First-principles data

the junction between Zn0.125Cd0.875S0.125Se0.875 and CdS1−xTex (x = 0.0625), pseudomorphic on InP(001) was studied in HSE06 + spin-orbit coupling, where its conduction band lineup (second layer measured from the first layer) equals 0.0404 eV, its valence band lineup (first layer measured from the second layer) equals 0.278 eV, its calculated Eg(first layer) equals 1.47 eV and its calculated Eg(second layer) equals 1.79 eV.
Within HSE06 + spin-orbit coupling, the junction between InAs and InAs1−xSbx (x = 0.1875), pseudomorphic on InAs0.8125Sb0.1875(001) is found to have a conduction band lineup (second layer measured from the first layer) of 0.0583 eV, a valence band lineup (first layer measured from the second layer) of -0.118 eV, a calculated Eg(first layer) of 0.169 eV and a calculated Eg(second layer) of 0.109 eV.
Within HSE06 + spin-orbit coupling, the junction between AlAs1−xPx (x = 0.4375) and InxAl1−xP (x = 0.5), pseudomorphic on GaAs(001) is found to have a conduction band lineup (second layer measured from the first layer) of 0.217 eV, a valence band lineup (first layer measured from the second layer) of 0.0685 eV, a calculated Eg(first layer) of 1.91 eV and a calculated Eg(second layer) of 2.20 eV.
Within HSE06 + spin-orbit coupling, the junction between InAs and In0.75Al0.25As0.5P0.5, pseudomorphic on In0.75Al0.25As(001) is found to have a conduction band lineup (second layer measured from the first layer) of 0.561 eV, a valence band lineup (first layer measured from the second layer) of 0.334 eV, a calculated Eg(first layer) of 0.316 eV and a calculated Eg(second layer) of 1.21 eV.
Al0.625Ga0.375As/In0.1875Ga0.8125As0.5625P0.4375 on GaAs(001) was studied in HSE06 + spin-orbit coupling, where its conduction band lineup (second layer measured from the first layer) equals -0.247 eV, its valence band lineup (first layer measured from the second layer) equals -0.185 eV, its calculated Eg(first layer) equals 1.95 eV and its calculated Eg(second layer) equals 1.52 eV.
Within HSE06 + spin-orbit coupling, the junction between In0.4375Al0.5625As0.25P0.75 and Al0.0625Ga0.9375As0.875P0.125, pseudomorphic on GaAs(001) is found to have a conduction band lineup (second layer measured from the first layer) of -0.0905 eV, a valence band lineup (first layer measured from the second layer) of -0.532 eV, a calculated Eg(first layer) of 2.08 eV and a calculated Eg(second layer) of 1.46 eV.
Within HSE06 + spin-orbit coupling, AlAs0.4375P0.5625/In0.375Ga0.625P on In0.1875Ga0.8125As(001) is found to have a conduction band lineup (second layer measured from the first layer) of 0.290 eV, a valence band lineup (first layer measured from the second layer) of -0.303 eV, a calculated Eg(first layer) of 1.76 eV and a calculated Eg(second layer) of 1.74 eV.
the junction between InAs1−xSbx (x = 0.3125) and AlAs1−xSbx (x = 0.875), pseudomorphic on Al0.75Ga0.25Sb(001) was studied in HSE06 + spin-orbit coupling (remark: a layer has next to no gap), where its conduction band lineup (second layer measured from the first layer) equals 1.26 eV, its valence band lineup (first layer measured from the second layer) equals 0.177 eV and its calculated Eg(second layer) equals 1.44 eV.
Within a dielectric-dependent hybrid + spin-orbit coupling, the junction between SrxCa1−xTiO3 (x = 0.5) and AgNbO3, pseudomorphic on AgNbO3(001) (remark: this method failed a lab check: barrier for electrons) is found to have a conduction band lineup (second layer measured from the first layer) of -0.710 eV.
the junction between AlxGa1−xAs (x = 0.5625) and GaP1−xSbx (x = 0.4375), pseudomorphic on GaAs(001) was studied in HSE06 + spin-orbit coupling, where its conduction band lineup (second layer measured from the first layer) equals 0.0320 eV, its valence band lineup (first layer measured from the second layer) equals -0.645 eV, its calculated Eg(first layer) equals 1.96 eV and its calculated Eg(second layer) equals 1.34 eV.
Within a dielectric-dependent hybrid + spin-orbit coupling, the junction between LaScO3 and BaTiO3, pseudomorphic on CaSnO3(001) (remark: this method failed a lab check: barrier for electrons) is found to have a conduction band lineup (second layer measured from the first layer) of -2.81 eV.
Within HSE06 + spin-orbit coupling, the junction between Mg0.375Cd0.125Zn0.5O and CdxZn1−xO (x = 0.125), pseudomorphic on GaN(10−10) is found to have a conduction band lineup (second layer measured from the first layer) of -0.458 eV, a calculated Eg(first layer) of 3.00 eV and a calculated Eg(second layer) of 2.13 eV.
Within HSE06 + spin-orbit coupling, the junction between In0.5Ga0.5As0.125P0.875 and InxGa1−xP (x = 0.4375), pseudomorphic on In0.4375Ga0.5625P(001) is found to have a conduction band lineup (second layer measured from the first layer) of 0.0761 eV, a valence band lineup (first layer measured from the second layer) of 0.122 eV, a calculated Eg(first layer) of 1.80 eV and a calculated Eg(second layer) of 1.99 eV.
Within a dielectric-dependent hybrid + spin-orbit coupling, the junction between KxNa1−xNbO3 (x = 0.5) and BaTiO3, pseudomorphic on K0.5Na0.5NbO3(001) (remark: this method failed a lab check: barrier for electrons) is found to have a conduction band lineup (second layer measured from the first layer) of 0.420 eV.
Within HSE06 + spin-orbit coupling, the junction between GaAs and In0.125Al0.1875Ga0.6875As0.75P0.25, pseudomorphic on AlP0.8125Sb0.1875(110) is found to have a conduction band lineup (second layer measured from the first layer) of 0.136 eV, a valence band lineup (first layer measured from the second layer) of 0.187 eV, a calculated Eg(first layer) of 1.38 eV and a calculated Eg(second layer) of 1.70 eV.
Within HSE06 + spin-orbit coupling, the junction between ZnxCd1−xSe (x = 0.3125) and Hg0.125Zn0.25Cd0.3125Mg0.3125Se, pseudomorphic on InP(001) is found to have a conduction band lineup (second layer measured from the first layer) of 0.113 eV, a valence band lineup (first layer measured from the second layer) of 0.131 eV, a calculated Eg(first layer) of 1.56 eV and a calculated Eg(second layer) of 1.80 eV.
the junction between In0.1875Al0.125Ga0.6875As and Al0.25Ga0.75As0.5625Sb0.4375, pseudomorphic on GaAs(001) was studied in HSE06 + spin-orbit coupling, where its conduction band lineup (second layer measured from the first layer) equals 0.367 eV, its valence band lineup (first layer measured from the second layer) equals -0.470 eV, its calculated Eg(first layer) equals 1.23 eV and its calculated Eg(second layer) equals 1.13 eV.
In0.5Al0.5As/In0.5Al0.5As0.25P0.75 on In0.5Al0.5As(001) was studied in HSE06 + spin-orbit coupling, where its conduction band lineup (second layer measured from the first layer) equals 0.199 eV, its valence band lineup (first layer measured from the second layer) equals 0.203 eV, its calculated Eg(first layer) equals 1.44 eV and its calculated Eg(second layer) equals 1.85 eV.
the junction between Ge and Ge1−xSnx (x = 0.03125), pseudomorphic on Ge(110) was studied in HSE06 + spin-orbit coupling, where its conduction band lineup (second layer measured from the first layer) equals -0.0673 eV, its valence band lineup (first layer measured from the second layer) equals -0.0698 eV, its calculated Eg(first layer) equals 0.716 eV and its calculated Eg(second layer) equals 0.579 eV.
the junction between InAs and In0.8125Al0.125Ga0.0625As, pseudomorphic on InAs(001) was studied in HSE06 + spin-orbit coupling, where its conduction band lineup (second layer measured from the first layer) equals 0.158 eV, its valence band lineup (first layer measured from the second layer) equals 0.0142 eV, its calculated Eg(first layer) equals 0.300 eV and its calculated Eg(second layer) equals 0.472 eV.
the junction between InAs1−xPx (x = 0.125) and InAs1−xPx (x = 0.875), pseudomorphic on InAs0.375P0.625(001) was studied in HSE06 + spin-orbit coupling, where its conduction band lineup (second layer measured from the first layer) equals 0.346 eV, its valence band lineup (first layer measured from the second layer) equals 0.362 eV, its calculated Eg(first layer) equals 0.438 eV and its calculated Eg(second layer) equals 1.15 eV.
the junction between GaP and GaAs1−xPx (x = 0.875), pseudomorphic on GaP(001) was studied in HSE06 + spin-orbit coupling, where its conduction band lineup (second layer measured from the first layer) equals -0.00874 eV, its valence band lineup (first layer measured from the second layer) equals -0.115 eV, its calculated Eg(first layer) equals 2.22 eV and its calculated Eg(second layer) equals 2.09 eV.
Within HSE06 + spin-orbit coupling, the junction between AlAs1−xSbx (x = 0.125) and In0.4375Al0.375Ga0.1875As, pseudomorphic on GaAs0.4375Sb0.5625(110) is found to have a conduction band lineup (second layer measured from the first layer) of -0.476 eV, a valence band lineup (first layer measured from the second layer) of -0.0423 eV, a calculated Eg(first layer) of 1.63 eV and a calculated Eg(second layer) of 1.11 eV.
Within HSE06 + spin-orbit coupling, the junction between GaAs and In0.25Al0.0625Ga0.6875As0.8125Sb0.1875, pseudomorphic on GaAs(001) is found to have a conduction band lineup (second layer measured from the first layer) of -0.127 eV, a valence band lineup (first layer measured from the second layer) of -0.366 eV, a calculated Eg(first layer) of 1.30 eV and a calculated Eg(second layer) of 0.811 eV.
Within HSE06 + spin-orbit coupling, Zn0.6875Cd0.3125Se/Zn0.8125Cd0.1875Se0.5625Te0.4375 on Zn0.8125Cd0.1875Se0.5625Te0.4375(001) is found to have a conduction band lineup (second layer measured from the first layer) of 0.357 eV, a valence band lineup (first layer measured from the second layer) of -0.414 eV, a calculated Eg(first layer) of 1.78 eV and a calculated Eg(second layer) of 1.72 eV.
Within HSE06 + spin-orbit coupling, the junction between Si1−xSnx (x = 0.03125) and Si, pseudomorphic on Si(001) is found to have a conduction band lineup (second layer measured from the first layer) of 0.0110 eV, a valence band lineup (first layer measured from the second layer) of 0.141 eV, a calculated Eg(first layer) of 0.971 eV and a calculated Eg(second layer) of 1.12 eV.
Within HSE06 + spin-orbit coupling, Zn0.1875Cd0.8125Se/Cd0.8125Mg0.1875S on InP(001) is found to have a conduction band lineup (second layer measured from the first layer) of 0.244 eV, a valence band lineup (first layer measured from the second layer) of 0.731 eV, a calculated Eg(first layer) of 1.46 eV and a calculated Eg(second layer) of 2.43 eV.
Within a dielectric-dependent hybrid + spin-orbit coupling, the junction between β-AlInxGa1−xO3 (x = 0.25) and β-Al0.5In0.25Ga1.25O3, pseudomorphic on β-Ga2O3(010) is found to have a conduction band lineup (second layer measured from the first layer) of -0.397 eV, a calculated Eg(first layer) of 5.73 eV and a calculated Eg(second layer) of 5.17 eV.
Within HSE06 + spin-orbit coupling, the junction between GaAs and ZnSe1−xTex (x = 0.25), pseudomorphic on GaAs(110) (remark: this method failed a lab check: barrier for electrons) is found to have a conduction band lineup (second layer measured from the first layer) of 0.168 eV.
Within HSE06 + spin-orbit coupling, the junction between AlN and InxAl1−xN (x = 0.125), pseudomorphic on In0.125Al0.875N(0001) is found to have a conduction band lineup (second layer measured from the first layer) of -0.788 eV, a calculated Eg(first layer) of 5.25 eV and a calculated Eg(second layer) of 4.40 eV.
Within HSE06 + spin-orbit coupling, the junction between ZnO and CdxZn1−xO (x = 0.125), pseudomorphic on ZnO(0001) is found to have a conduction band lineup (second layer measured from the first layer) of -0.299 eV, a calculated Eg(first layer) of 2.47 eV and a calculated Eg(second layer) of 2.12 eV.
the junction between In0.1875Al0.375Ga0.4375As and In0.4375Al0.4375Ga0.125As0.8125Sb0.1875, pseudomorphic on InP(001) was studied in HSE06 + spin-orbit coupling, where its conduction band lineup (second layer measured from the first layer) equals 0.0293 eV, its valence band lineup (first layer measured from the second layer) equals -0.0939 eV, its calculated Eg(first layer) equals 1.21 eV and its calculated Eg(second layer) equals 1.15 eV.